Compound, System, Method, Energy relative to the unstrained cell [meV/atom], "Mean in-plane stress, positive in tension [N/m]"
Bi4Sb2Te9, "sheet, +0.5% biaxial strain in its plane", PET-OMat-S+D3(BJ) (machine-learned potential), 0.317, 0.315